DFT results

At the DFT-r2SCAN level, FeMn in Pmmn shows a resistivity times mean free path along worst axis of 66.0 ×10⁻¹⁶ Ω m².